DFT results

CoRh3Zn2 in P4/mmm was studied in DFT (r2SCAN), where its volume-normalised absorption cross-section of a small spherical particle in water over 400–700 nm equals 15 μm²/μm³ and its volume-normalised absorption cross-section of a small spherical particle in water over 700–1350 nm equals 4.3 μm²/μm³.

Within DFT (r2SCAN), Mg6ZnAl2 in P-62m is found to have a volume-normalised absorption cross-section of a small spherical particle in water over 400–700 nm of 6.0 μm²/μm³ and a volume-normalised absorption cross-section of a small spherical particle in water over 700–1350 nm of 1.8 μm²/μm³.

Sc2IrPt in P4/mmm, #123 was studied in DFT (r2SCAN), where its volume-normalised absorption cross-section of a small spherical particle in water over 400–700 nm equals 26 μm²/μm³ and its volume-normalised absorption cross-section of a small spherical particle in water over 700–1350 nm equals 4.9 μm²/μm³.

Y4Pt5Zn in C2/m, #12 was studied in DFT (r2SCAN), where its volume-normalised absorption cross-section of a small spherical particle in water over 400–700 nm equals 17 μm²/μm³ and its volume-normalised absorption cross-section of a small spherical particle in water over 700–1350 nm equals 6.2 μm²/μm³.

Within DFT (r2SCAN), LaNi2Si in R-3m, #166 is found to have a volume-normalised absorption cross-section of a small spherical particle in water over 400–700 nm of 21 μm²/μm³ and a volume-normalised absorption cross-section of a small spherical particle in water over 700–1350 nm of 5.3 μm²/μm³.

Within DFT (r2SCAN), Ag2Zn3 in I4/mmm, #139 is found to have a volume-normalised absorption cross-section of a small spherical particle in water over 400–700 nm of 13 μm²/μm³ and a volume-normalised absorption cross-section of a small spherical particle in water over 700–1350 nm of 2.5 μm²/μm³.

MgRh2Sn in Fm-3m, #225 was studied in DFT (r2SCAN), where its volume-normalised absorption cross-section of a small spherical particle in water over 400–700 nm equals 18 μm²/μm³ and its volume-normalised absorption cross-section of a small spherical particle in water over 700–1350 nm equals 7.4 μm²/μm³.

Y2AgSn in Amm2 was studied in DFT (r2SCAN), where its volume-normalised absorption cross-section of a small spherical particle in water over 400–700 nm equals 23 μm²/μm³ and its volume-normalised absorption cross-section of a small spherical particle in water over 700–1350 nm equals 6.7 μm²/μm³.

CePdAs in P63/mmc, #194 was studied in DFT (r2SCAN), where its volume-normalised absorption cross-section of a small spherical particle in water over 400–700 nm equals 13 μm²/μm³ and its volume-normalised absorption cross-section of a small spherical particle in water over 700–1350 nm equals 1.7 μm²/μm³.

ZrTa2Ga4 in I4/mmm, #139 was studied in DFT (r2SCAN), where its volume-normalised absorption cross-section of a small spherical particle in water over 400–700 nm equals 12 μm²/μm³ and its volume-normalised absorption cross-section of a small spherical particle in water over 700–1350 nm equals 4.4 μm²/μm³.

Within DFT (r2SCAN), LaAu11Sn in C2/m, #12 is found to have a volume-normalised absorption cross-section of a small spherical particle in water over 400–700 nm of 22 μm²/μm³ and a volume-normalised absorption cross-section of a small spherical particle in water over 700–1350 nm of 3.5 μm²/μm³.

Th2BeSiC in P21/m, #11 was studied in DFT (r2SCAN), where its volume-normalised absorption cross-section of a small spherical particle in water over 400–700 nm equals 16 μm²/μm³ and its volume-normalised absorption cross-section of a small spherical particle in water over 700–1350 nm equals 6.2 μm²/μm³.

Ti3S4 in P63/m, #176 was studied in DFT (r2SCAN), where its volume-normalised absorption cross-section of a small spherical particle in water over 400–700 nm equals 25 μm²/μm³ and its volume-normalised absorption cross-section of a small spherical particle in water over 700–1350 nm equals 10 μm²/μm³.

Within DFT (r2SCAN), Hf2Pt9Al in P4/mmm, #123 is found to have a volume-normalised absorption cross-section of a small spherical particle in water over 400–700 nm of 8.0 μm²/μm³ and a volume-normalised absorption cross-section of a small spherical particle in water over 700–1350 nm of 2.6 μm²/μm³.

Y2Fe2RhIr2B4 in Fmmm, #69 was studied in DFT (r2SCAN), where its volume-normalised absorption cross-section of a small spherical particle in water over 400–700 nm equals 15 μm²/μm³ and its volume-normalised absorption cross-section of a small spherical particle in water over 700–1350 nm equals 5.3 μm²/μm³.

TlInBi in P-6m2, #187 was studied in r²SCAN+rVV10, where its volume-normalised absorption cross-section of a small spherical particle in water over 400–700 nm equals 9.7 μm²/μm³ and its volume-normalised absorption cross-section of a small spherical particle in water over 700–1350 nm equals 2.8 μm²/μm³.